Crystal; Space group; Case; Theory; Remark; Substitution energy [eV]
Sn2S3Te; Ima2; Cl substituting for S (site 1 of 2), 1 in 12; r2SCAN; -; -0.6
BiSbSeTe2; R3m; Pb atom occupying a Sb lattice site, substitution level 1/7; PBE+D3; doubtful: it includes the strain energy of another functional's geometry; -0.3
BrClLi2; P4/mmm; Pb atom occupying a Li lattice site (next to 2 Br and 4 Cl), substitution level 1/16; PBEsol; doubtful: it includes the strain energy of another functional's geometry; 4.4
C5HfSi4; I-4; N atom occupying a C lattice site (next to 4 Si), substitution level 1/20; MACE-MPA-0 (machine-learned potential); -; -1.9
Al5Ni2; P63/mmc; Co atom occupying a Ni lattice site (9-fold site), substitution level 1/8; r2SCAN; -; 0.1
Ta2W2Se7Te; P1; I substituting for Se (site 6 of 7), 1 in 14; LAK; doubtful: it includes the strain energy of another functional's geometry; 0.4
Al4AsPSb2; P-42m; Cd atom occupying an Al lattice site, substitution level 1/16; PET-OMAD-S+D3(BJ) (machine-learned potential); -; 0.9
Co4Ge3Si; R3; Bi atom occupying a Si lattice site, substitution level 1/4; PBE; -; 3.2
Mo3Te3Tl; P63/m; Zn atom occupying a Tl lattice site, substitution level 1/4; PET-MAD-S 1.6 (machine-learned potential); -; 1.5
Al2NbNi; I-4m2; Zn atom occupying an Al lattice site (site 1 of 2), substitution level 1/18; PBE; -; 0.6
Li4RhH4; I4/m; N substituting for H, 1 in 16; SevenNet-l3i5 (machine-learned potential); -; 0.5
rh-indium(III) oxide; -; Zn atom occupying an In lattice site, substitution level 1/12; PET-OMat-S+D3(BJ) (machine-learned potential); -; 2.2
wurtzite CdS; P63mc; P substituting for S, under +0.75% of biaxial strain in the (0001) plane, 1 in 18; LDA; -; 2.6
BiSSbTe2; R3m; Cd atom occupying a Sb lattice site, substitution level 1/7; LDA; doubtful: it includes the strain energy of another functional's geometry; 0.2
CoNiSi4; P4/mmm; Cu atom occupying a Ni lattice site, substitution level 1/4; PBEsol; -; 1.7
GaAl3O6; R3; Zn substituting for Al (site 1 of 3), 1 in 12; PBE+D3(BJ); doubtful: it includes the strain energy of another functional's geometry; 6.0